First-principles data

1. Rb3SrTlSn3 (space group Cmc21): r2SCAN ρ 4.30 g cm⁻³, energy above the convex hull of competing phases 57 meV per atom, cohesive energy of the solid 2.36 eV atom⁻¹
2. UCs2O2Br4 (space group #14): r2SCAN ρ 4.55 g cm⁻³, energy above the convex hull of competing phases -70 meV per atom, cohesive energy of the solid 4.29 eV atom⁻¹